gas-phase reaction Al(CH3)BrCl → Al(CH3)Br + Cl / rev-vdW-DF2//PBE0-D3(BJ) (remark: not checked against measurements) / ΔH_298K of reaction: 473.7 kJ mol⁻¹
Si (elemental silicon), interstitial fluorine next to substitutional nitrogen, charge 0, C1 but nearly Cs symmetry, local vibrational mode: the 2nd highest of 3 / PBEsol at r²SCAN's lattice / harmonic vibrational frequency (64-site supercell, single k-point): 680 cm^-1
isolated Ir adatom on strained Ta(110) (in-plane ε<sub>xx</sub> = ε<sub>yy</sub> = −3%) / PBEsol (remark: the same calculation in r2SCAN+rVV10 missed its lab check on metal adatoms) / adsorption energy relative to the free atom (negative = bound): -8.892 eV
diffusion of the interstitial N along the Σ3 (111)[1-10] symmetric tilt grain boundary in CsCl-type IrAl / RPBE (remark: not checked against measurements) / point-defect segregation energy from bulk IrAl (negative if exothermic): -2.22 eV
bare molybdenum(110), reaction MoO2Cl2 → MoO2Cl* + Cl* at a full inhibitor layer of hexafluoroacetylacetone (enol) (bound by Hhfac → C5HO2F6* + ½ H2; 2.6 per nm²), cell footprint 1.54 nm², gas pressure set to 10 Pa / transition-state theory on optB88-vdW//r²SCAN+rVV10 (remark: not checked against measurements; from a constrained structure, not a true saddle; other bonds change too; the top may be a constrained point on the way into the layer; with estimated vibrations) / log10 of the net rate per site in s⁻¹ at 250 °C, for this reaction in the absence of competing ones: -18.8 / log10 of the net rate per site in s⁻¹ at 400 °C, for this reaction in the absence of competing ones: -14.8 / log10 of the net rate per site in s⁻¹ at 550 °C, for this reaction in the absence of competing ones: -12.2
Ta<sub>5</sub>B<sub>6</sub> in Cmmm, No. 65, crystal structure from r2SCAN, cell edges a, c, b in order of increasing length / HSE06 / ρλ along the a axis at constant λ: 12.1 ×10⁻¹⁶ Ω m² / ρ₀λ product along b (constant mean free path approximation): 13.3 ×10⁻¹⁶ Ω m² / ρ₀λ product along c (constant mean free path approximation): 14.0 ×10⁻¹⁶ Ω m² / ρλ (constant λ, from direction-averaged σ): 13.1 ×10⁻¹⁶ Ω m²
B on In's site in free-standing monolayer InSe / HSE06 (remark: a lower bound, as the guest's own compounds aren't counted; not checked against measurements) / E<sub>form</sub> (neutral, In-rich, α-B reservoir): 2.00 eV / E<sub>form</sub> (neutral, Se-rich, α-B reservoir): 0.71 eV
the reaction Ru(EtCp)(dmpd)* → Ru(dmpd)* + (EtCp)* on Ru(0001) precovered with 7.5 O per nm², 1.59 nm² cell, dmpd: 2,4-dimethylpentadienyl / rev-vdW-DF2 (remark: this method missed its lab check on clean surfaces' barriers; any barrier to entering the layer is left out; DFT didn't follow the whole path) / transition-state energy relative to the gas-phase reactant: 0.06 eV
a single Sb adatom on Ag(111) / RPBE (remark: not checked against measurements) / adsorption energy relative to the free atom (negative = bound): -2.042 eV
α-quartz silicon(IV) oxide in P3<sub>2</sub>21, No. 154, tin dopant on a silicon site / r²SCAN with HSE06 band edges (remark: a charge may not be stable; the host's gap may be too narrow) / acceptor ionization energy (0/−1): 6.11 eV / trap depth E<sub>c</sub> − E<sub>t</sub> (0/−1): 1.68 eV / trap level E<sub>t</sub> − E<sub>v</sub> (−1/−2): 6.26 eV / trap depth E<sub>c</sub> − E<sub>t</sub> (−1/−2): 1.53 eV
InP (indium monophosphide) in F-43m, No. 216, under uniaxial tension along [211], all other stress components relaxed / RPBE (remark: not checked against measurements) / engineering tensile strain at peak stress: 17.5 %
SiH<sub>2</sub>OH* → SiHOH* + H* on the Si-terminated tetragonal WSi<sub>2</sub>(112) surface / rev-vdW-DF2 / breaking Si-H bond distance at the TS: 1.73 Å / ν‡ (magnitude of the imaginary frequency, fixed slab): 169 cm^-1 / net charge on the adsorbate at the saddle point (Bader partitioning): -0.19 e / ZPE(TS) − ZPE(reactant state): -0.08 eV
GaAs (gallium monoarsenide), gallium vacancy, charge 0, spin 3/2, about C3v symmetry, nucleus: As with 3 Ga at 2.45 to 2.46 Å, 3.85 Å from the atom with the most spin, mean of 3 alike / HSE06 / site spin magnetisation (Voronoi-cell integration): 0.416 electrons / integrated s spin density inside the atomic PAW sphere: 0.021 electrons / l = 1 component of the spin population in the atom's PAW sphere: 0.209 electrons
TiB<sub>2</sub> (titanium diboride) in P6/mmm, No. 191, silver dopant on a boron site / optB86b-vdW on r²SCAN geometries (remark: not checked against measurements; may not be converged with the cell's size) / heat of solution of silver (references: bulk Ag and bulk B): 7.27 eV
unsupported (112) nanosheet comprising 8 cationic layers of t-HfO<sub>2</sub> (P42/nmc), 1 O replaced with 1 NH per face per 36 Å² surface unit cell, indices based on a 3.6 × 3.6 × 5.2 Å unit cell / PBEsol on r²SCAN+rVV10 geometries (remark: not checked against measurements; it may have no barrier to the lower form; only metastable) / surface energy γ (mean of both faces, relative to the crystal and free NH3 and H2O at 0 K): 2.1 J/m^2 / ΔE vs. bulk m-phase (P21/c) and free NH<sub>3</sub> and H<sub>2</sub>O at 0 K: 720.6 meV per cation / total-energy change per substitution of NH for O on the bare film, with uptake of NH<sub>3</sub> and release of H<sub>2</sub>O (negative when energetically favoured): 0.820 eV
TiC(100)-supported Ir_6 cluster (bare support), lowest-energy isomer identified, without surface reaction / PBEsol (remark: the same calculation in r2SCAN+rVV10 missed its lab check; a larger cell may hold a lower, longer shape) / cluster binding energy per atom vs. separated adatoms on the surface (positive = bound): 1.22 eV / E<sub>f</sub>/atom, referenced to the bulk metal: 1.21 eV / cohesive energy per atom of the adsorbed cluster, including its bonding to the surface, vs. free atoms (positive = bound): 7.17 eV / fragmentation energy into adsorbed clusters of 4 and 2 atoms: 2.52 eV / fragmentation energy into adsorbed clusters of 3 and 3 atoms: 2.30 eV